Ba4GeTeIBr (P2/m) | WC (remark: doubtful: it includes the strain energy of another functional's geometry) | ΔH<sub>mix</sub> relative to Ba<sub>4</sub>GeTeI<sub>2</sub> (P2/m) and Ba<sub>4</sub>GeTeBr<sub>2</sub> (P2/m): -7.131 meV atom⁻¹